Calculated properties

- Sn2O(CN2) in Pccn: r2SCAN centre of the most intense infrared absorption band 2083 cm-1, highest infrared intensity among the vibrational modes 4256 km/mol, infrared intensity sum 10434 km/mol, frequency of the highest polar LO mode 2170 cm-1
- FeInF6 in P-31c: r2SCAN+U and HSE06 centre of the most intense infrared absorption band 497 cm-1, highest infrared intensity among the vibrational modes 783 km/mol, infrared intensity sum 2561 km/mol, frequency of the highest polar LO mode 635 cm-1
- InI2 in #52: r2SCAN+rVV10 and r2SCAN centre of the most intense infrared absorption band 174 cm-1, highest infrared intensity among the vibrational modes 47.9 km/mol, infrared intensity sum 261 km/mol, frequency of the highest polar LO mode 198 cm-1
- Ba6Ni5O15 in #155: PBEsol+U centre of the most intense infrared absorption band 547 cm-1, highest infrared intensity among the vibrational modes 2525 km/mol, infrared intensity sum 14851 km/mol, frequency of the highest polar LO mode 652 cm-1
- AgGaTe2 in #14: r2SCAN+rVV10 and r2SCAN centre of the most intense infrared absorption band 221 cm-1, highest infrared intensity among the vibrational modes 155 km/mol, infrared intensity sum 465 km/mol, frequency of the highest polar LO mode 235 cm-1
- Ba5SrTe6 in #12: r2SCAN+rVV10 and r2SCAN centre of the most intense infrared absorption band 103 cm-1, highest infrared intensity among the vibrational modes 459 km/mol, infrared intensity sum 1727 km/mol, frequency of the highest polar LO mode 145 cm-1
- CaCuRhF6 in P42nm: r2SCAN centre of the most intense infrared absorption band 450 cm-1, highest infrared intensity among the vibrational modes 923 km/mol, infrared intensity sum 2664 km/mol, frequency of the highest polar LO mode 521 cm-1
- tetragonal CsHF2: r2SCAN centre of the most intense infrared absorption band 1343 cm-1, highest infrared intensity among the vibrational modes 3623 km/mol, infrared intensity sum 5216 km/mol, frequency of the highest polar LO mode 1602 cm-1
- BaC2O2N2 in R-3c: r2SCAN centre of the most intense infrared absorption band 1475 cm-1, highest infrared intensity among the vibrational modes 2056 km/mol, infrared intensity sum 5535 km/mol, frequency of the highest polar LO mode 1568 cm-1
- Cs3Na2SnP3 in Cmce: r2SCAN+rVV10 and r2SCAN centre of the most intense infrared absorption band 213 cm-1, highest infrared intensity among the vibrational modes 629 km/mol, infrared intensity sum 2421 km/mol, frequency of the highest polar LO mode 313 cm-1
- BaGa12O19 in #186: r2SCAN centre of the most intense infrared absorption band 512 cm-1, highest infrared intensity among the vibrational modes 2821 km/mol, infrared intensity sum 21917 km/mol, frequency of the highest polar LO mode 753 cm-1
- Gd2TiO5 in P21/c: r2SCAN and HSE06 centre of the most intense infrared absorption band 666 cm-1, highest infrared intensity among the vibrational modes 1196 km/mol, infrared intensity sum 7554 km/mol, frequency of the highest polar LO mode 856 cm-1
- MoTeSe in R3m: r2SCAN+rVV10 and r2SCAN centre of the most intense infrared absorption band 263 cm-1, highest infrared intensity among the vibrational modes 153 km/mol, infrared intensity sum 193 km/mol, frequency of the highest polar LO mode 324 cm-1
- BaSrAg2S2F2 in #99: r2SCAN centre of the most intense infrared absorption band 126 cm-1, highest infrared intensity among the vibrational modes 859 km/mol, infrared intensity sum 2319 km/mol, frequency of the highest polar LO mode 366 cm-1
- Ca4GeSe5 in #79: r2SCAN+rVV10 and r2SCAN centre of the most intense infrared absorption band 188 cm-1, highest infrared intensity among the vibrational modes 994 km/mol, infrared intensity sum 3379 km/mol, frequency of the highest polar LO mode 259 cm-1
- FeGaF5 in #71: r2SCAN+U and HSE06 centre of the most intense infrared absorption band 578 cm-1, highest infrared intensity among the vibrational modes 513 km/mol, infrared intensity sum 1861 km/mol, frequency of the highest polar LO mode 715 cm-1